{"compound": "ordered Ga0.75Al0.25P", "space_group": "P-43m", "system": "Zr_Ga, ordered alloy", "method": "DD-RSH-CAM", "distance between Zr and its nearest neighbor P in the +1 charge state [angstrom]": 2.50, "distance of the Zr atom from the lattice site, charge +1 [angstrom]": 0.03, "distance between Zr and its nearest neighbor P in the 0 charge state [angstrom]": 2.52, "distance of the Zr atom from the lattice site, charge 0 [angstrom]": 0.02, "distance between Zr and its nearest neighbor P in the -1 charge state [angstrom]": 2.52, "distance of the Zr atom from the lattice site, charge -1 [angstrom]": 0.02}